Calculated properties

Calculations on Al2As5BGaIn in Cm, monoclinic (under biaxial strain of +1% in the (001) plane) with r²SCAN (remark: without LO-TO splitting) yield a highest optical phonon frequency at Γ of 581 cm⁻¹.